Computed values

Crystal	Symmetry	Case	Theory	Result
CoB	Pnma, no. 62	+0.8% biaxial strain in the (001) plane	LDA	distance from B to its farthest first-shell neighbor 2.125 Å; strain component in the direction normal to (001) -0.671 %
Al3B5As8	Pm, no. 6	at 4 GPa	rev-vdW-DF2	distance from B to its farthest first-shell neighbor 2.148 Å; volume change -6.003 %
ThOs2B2	Fddd, no. 70	+1% biaxial strain in the (010) plane	r²SCAN	distance from B to its farthest first-shell neighbor 2.169 Å; strain component in the direction normal to (010) -0.741 %
Fe3CoB2	Fmm2, no. 42	-	LDA	distance from B to its farthest first-shell neighbor 2.116 Å
Ti5NiBSi2	Amm2, no. 38	-1% biaxial strain in the (001) plane	PBEsol	distance from B to its farthest first-shell neighbor 2.445 Å; strain component in the direction normal to (001) 0.844 %
FeCoNi2B4	Pm, no. 6	-3.6% uniaxial strain along [100]	PBE	distance from B to its farthest first-shell neighbor 1.810 Å; mean transverse strain ε_trans 1.234 %
YB3O6	Ibam, no. 72	+1.2% biaxial strain in the (100) plane	r²SCAN	distance from B to its farthest first-shell neighbor 1.466 Å; strain component in the direction normal to (100) -0.804 %
CoFeB	Ima2, no. 46	+1.6% biaxial strain in the (001) plane	PBEsol	distance from B to its farthest first-shell neighbor 2.157 Å; strain component in the direction normal to (001) -1.292 %
Ga2AlBAs4	Pm, no. 6	at 1.5 GPa	PBE	distance from B to its farthest first-shell neighbor 2.234 Å; volume change -1.931 %
TaMnB2	Amm2	-	PBEsol	distance from B to its farthest first-shell neighbor 1.795 Å
β-FeB	Pnma, no. 62	-1.6% biaxial strain in the (001) plane	PBEsol	distance from B to its farthest first-shell neighbor 1.778 Å; strain component in the direction normal to (001) 1.369 %
Ni4B3	C2/c	-2% biaxial strain in the (100) plane	PBE	distance from B to its farthest first-shell neighbor 2.153 Å; strain component in the direction normal to (100) 1.564 %
WCrB8	C2/m, no. 12	+3.6% biaxial strain in the (001) plane	PBE	distance from B to its farthest first-shell neighbor 2.363 Å; strain component in the direction normal to (001) -1.429 %
SbB7N8	Cm	-0.75% uniaxial strain along [010]	PBE+D3(BJ)	distance from B to its farthest first-shell neighbor 1.466 Å
AlBN2	Pmmn	-	rev-vdW-DF2	distance from B to its farthest first-shell neighbor 1.544 Å
LaBO3	Pnma	at 1.5 GPa	PBEsol	distance from B to its farthest first-shell neighbor 1.377 Å; volume change -1.348 %
GaAl2B3N6	Amm2, no. 38	at 3 GPa	PBE+D3(BJ)	distance from B to its farthest first-shell neighbor 1.669 Å; volume change -7.283 %
MoCo2B4	Immm, no. 71	+3% biaxial strain in the (010) plane	PBEsol	distance from B to its farthest first-shell neighbor 2.048 Å; strain component in the direction normal to (010) -2.142 %
Sc3BN4	Pm, no. 6	at 3 GPa	PBEsol	distance from B to its farthest first-shell neighbor 1.510 Å; volume change -2.437 %
MnCoB2	Pmn21, no. 31	-1.2% uniaxial strain along [001]	PBE	distance from B to its farthest first-shell neighbor 1.821 Å; mean transverse strain ε_trans 0.364 %
B4N3As	Pmm2	+0.5% biaxial strain in the (100) plane	PBEsol	distance from B to its farthest first-shell neighbor 1.687 Å; strain component in the direction normal to (100) -0.283 %
AlB3N4	Pmm2	at 2 GPa	PBE+D3(BJ)	distance from B to its farthest first-shell neighbor 1.576 Å; volume change -5.452 %
GaB2P3	Cmc21, no. 36	-1.2% biaxial strain in the (100) plane	PBE	distance from B to its farthest first-shell neighbor 2.072 Å; strain component in the direction normal to (100) 0.391 %